ordered Sc0.8Al0.2N [I4/m] was studied in HISS+SOC (remark: doubtful), where its electron effective mass m* equals 0.31 m_0.